| Formula | Space group | Case | Method | Remark | ²⁹Si a_iso [MHz] | A_dip(²⁹Si) (A∥ = A_iso + 2A_dip) [MHz] |
|---|---|---|---|---|---|---|
| quartz (SiO2) | #154 | H interstitial paired with substitutional Ge on the Si site, charge 0, spin 1/2, about C1 symmetry, nucleus: Si with 4 O at 1.60 to 1.61 Å, 3.21 Å from the atom with the most spin | hybrid DFT (HSE06) | this charge is never the stable one; the isotropic part lacks core polarization | -14.6 | -1.66 |